Calculated properties

At the r2SCAN+rVV10 with HSE06 band edges level, PbI2 on BiOBr (remark: this method failed a lab check: barrier for holes) shows a hole barrier from the lower sheet into the upper of -1.14 eV.

At the r2SCAN+rVV10 with HSE06 band edges level, MoO3 on PbI2 (remark: unreliable, as it has next to no gap; this method failed a lab check: barrier for holes) shows a hole barrier from the lower sheet into the upper of 2.36 eV.

At the r2SCAN+rVV10 with HSE06 band edges level, MoSSe on ZrS2 (remark: this method failed a lab check: barrier for holes) shows a hole barrier from the lower sheet into the upper of -1.37 eV.

At the r2SCAN+rVV10 with HSE06 band edges level, GeI2/MoO3 bilayer (remark: unreliable, as it has next to no gap; this method failed a lab check: barrier for holes) shows a hole barrier from the lower sheet into the upper of -2.34 eV.

At the r2SCAN+rVV10 with HSE06 band edges level, HfS2/SiH bilayer (remark: this method failed a lab check: barrier for holes) shows a hole barrier from the lower sheet into the upper of 1.35 eV.

According to r2SCAN+rVV10 with HSE06 band edges, MoS2/PtSTe bilayer (remark: this method failed a lab check: barrier for holes) has a hole barrier from the lower sheet into the upper of 1.14 eV.

According to r2SCAN+rVV10 with HSE06 band edges, MoS2/ZrS2 bilayer (remark: this method failed a lab check: barrier for holes) has a hole barrier from the lower sheet into the upper of -0.745 eV.

According to r2SCAN+rVV10 with HSE06 band edges, WSSe/HfSe2 bilayer (remark: this method failed a lab check: barrier for holes) has a hole barrier from the lower sheet into the upper of -0.625 eV.

According to r2SCAN+rVV10 with HSE06 band edges, MoO3 on CdI2 (remark: unreliable, as it has next to no gap; this method failed a lab check: barrier for holes) has a hole barrier from the lower sheet into the upper of 2.55 eV.

At the r2SCAN+rVV10 with HSE06 band edges level, PtTeS/MoSSe bilayer (remark: this method failed a lab check: barrier for holes) shows a hole barrier from the lower sheet into the upper of 0.734 eV.

At the r2SCAN+rVV10 with HSE06 band edges level, PtO2 on PdS2 (remark: this method failed a lab check: barrier for holes) shows a hole barrier from the lower sheet into the upper of 1.83 eV.

According to r2SCAN+rVV10 with HSE06 band edges, MoSe2 on Mo0.25W0.75Te2 (remark: this method failed a lab check: barrier for holes) has a hole barrier from the lower sheet into the upper of 0.725 eV.